Calculated properties

compound, system, theory, remark, ⁹¹Zr quadrupole coupling constant CQ [MHz], ∫(ρ↑ − ρ↓) dV over the atom's Voronoi cell [electrons]
baddeleyite (zirconia), "C incorporated on the O sublattice adjacent to Ge incorporated on the Zr sublattice, charge +1, spin 1/2, on the O site with 4 Zr at a mean 2.21 Å, about C1 symmetry, nucleus: Zr with 7 O at 2.02 to 2.33 Å, 3.24 Å from the atom with the most spin", PBEsol on HSE06 geometries, this charge is never the stable one, -37.8, 0.013